Computed values

Calculations on the reaction SbH3(g) → SbH2* + H* (dissociative adsorption) at two top atoms that surface each other across a trough (bare Si and bare Si) on H-terminated Si(110) except at the reaction site (1.25 nm² cell) with ωB97M-V//r2SCAN+rVV10 (remark: not checked against measurements) yield a reaction energy relative to the separated reactants of -3.09 eV.
With optB88-vdW//rev-vdW-DF2, we obtain for CH2C(O)CHC(CH2)O(a) → CH2C(O)CHC(CH)O(a) + H(a) on the Ru(10-11) facet (remark: not checked against measurements) a ΔE_rxn (species adsorbed separately) of 0.28 eV.
Calculations on the reaction OH* + aniline → NHPh* + H2O on amorphous InGaZnO4 with 6.9 OH per 100 Å² of surface (1.16 nm² cell) with optB88-vdW//r2SCAN+rVV10 (remark: not checked against measurements; one patch of a glass that a learned potential made; other bonds change too; the slab has a lower form) yield a reaction energy between isolated reactants and isolated products of 0.27 eV and a reaction energy for desorption of the gaseous product of 0.97 eV.
Calculations on the reaction Si-O + HCl → Si-Cl + H-O of one molecule with one Si-O bond in vitreous Si2N2O (at one 1.63 Å bond picked as typical, with the attacked Si bonded to 2 O and 2 N, and the leaving O to 2 Si at an angle of 135° to the bond) with r2SCAN+rVV10 (remark: this method missed its lab check on reaction energies; a learned potential made the glass; the molecule splits at another bond first) yield an energy change on reaction, starting from the free gas and the gas-free glass (negative when favoured) of 1.48 eV.
Calculations on the reaction SiCl(CH3)3* → Si(CH3)3* + Cl* on Mo(110) with r2SCAN+rVV10//rev-vdW-DF2 (remark: not checked against measurements) yield a ΔE_rxn (species adsorbed separately) of -1.81 eV.
Calculations on CH3CHCHCH2(a) → CH2CHCHCH2(a) + H(a) on the Rh(211) facet with RPBE//rev-vdW-DF2 (remark: not checked against measurements) yield a ΔE_rxn (species adsorbed separately) of -0.22 eV.
Calculations on the reaction CH3NCH* → CH2NCH* + H* on Ni/Si-terminated NiSi(010) (axes b < a < c) with rev-vdW-DF2 (remark: not checked against measurements) yield a ΔE_rxn (species adsorbed separately) of 0.08 eV.
Calculations on the reaction Si-CH3 + HF → Si-F + CH4 of one molecule with one Si-CH3 bond in porous carbon-doped oxide (SiCOH) with a methyl-to-silicon ratio of 2:3 (Si27C18O45H54 supercell) (lowest found in a search over such bonds) with r2SCAN+rVV10 (remark: this method missed its lab check on reaction energies; the glass is a bond-switching model) yield an energy change on reaction (starting from the free gas and the empty glass, by-product lost to the gas phase, negative if energetically favoured) of -1.70 eV.
Calculations on the reaction O-[C3H9Si]* + Ti(NMe2)4 → O-Ti(NMe2)3* + [C3H9Si]NMe2 (Ti(NMe2)4 = tetrakis(dimethylamido)titanium) at a full inhibitor layer of (dimethylamino)trimethylsilane (bound by SiMe3(NMe2) + H* → SiC3H9* + C2H7N; 3.4 per nm²) on amorphous TiO2 with 4.1 OH per 100 Å² of surface (1.46 nm² cell) with r2SCAN+rVV10 (remark: not checked against measurements; one patch of a glass that a learned potential made; the separated products may be too high) yield a reaction energy between isolated reactants and isolated products of -0.46 eV.
With ωB97M-V//r2SCAN+rVV10, we obtain for the reaction SiMe3(NMe2) → SiMe3* + NMe2* (opening one of the surface's Si-O bonds; SiMe3(NMe2) = (dimethylamino)trimethylsilane) on α-cristobalite SiO2(101) with 4.9 Si-H per nm² (1.63 nm² cell) (remark: not checked against measurements) a reaction energy with the products still adsorbed, referenced to the separated reactants of 0.68 eV.
Calculations on the reaction O-[C4H12NSi]* + Hf(MeCp)2Me2 → O-Hf(MeCp)2Me* + [C4H12NSi]Me (Hf(MeCp)2Me2 = dimethylbis(methylcyclopentadienyl)hafnium) at a full inhibitor layer of bis(dimethylamino)dimethylsilane (bound by SiMe2(NMe2)2 + H* → SiC4H12N* + C2H7N; 1.7 per nm²), less one molecule per cell, on amorphous HfO2 with 6.7 OH per nm² (1.19 nm² cell) with HSE06-D3(BJ)//r2SCAN+rVV10 (remark: not checked against measurements; one patch of a glass that a learned potential made; other bonds change too) yield a reaction energy with the products still adsorbed, referenced to the separated reactants of -1.64 eV and a reaction energy between isolated reactants and isolated products of -0.24 eV.
Calculations on the reaction Si-C + H2 → Si-H + H-C of one molecule with one Si-C bond in amorphous organosilica (SiCOH) with a quarter of its siloxane linkages replaced by Si-CH2-Si (represented by Si32C16O48H32) (at one 1.88 Å bond picked for a low transition state, with the attacked Si bonded to 1 O and 3 C, and the leaving C to 2 H and 2 Si at angles of 107°, 108° and 117° to the bond) with r2SCAN+rVV10 (remark: this method missed its lab check on reaction energies; the glass is a bond-switching model) yield an energy change on reaction, starting from the free gas and the gas-free glass (negative when favoured) of 0.31 eV.
Calculations on the reaction NH* → H* + N* on Si-terminated TiSi(210) (axes b < c < a) with rev-vdW-DF2 (remark: not checked against measurements) yield a ΔE_rxn (species adsorbed separately) of 0.33 eV.
With RPBE//rev-vdW-DF2, we obtain for the reaction CH2NH2* → CH2* + NH2* on Ru/Si-terminated CsCl-type RuSi(110) (remark: not checked against measurements) a ΔE_rxn (species adsorbed separately) of 0.50 eV.
With optB88-vdW//rev-vdW-DF2, we obtain for the reaction Co(CH2CHCH2)* → Co* + CH2CHCH2* on Co(0001) (remark: this method puts whole depositions too far uphill) a ΔE_rxn (species adsorbed separately) of -0.12 eV.
With r2SCAN+rVV10//rev-vdW-DF2, we obtain for the reaction CH2CC* → CHCC* + H* on Si-terminated C49-TiSi2(021) (axes a < c < b) (remark: not checked against measurements) a ΔE_rxn (species adsorbed separately) of -0.24 eV.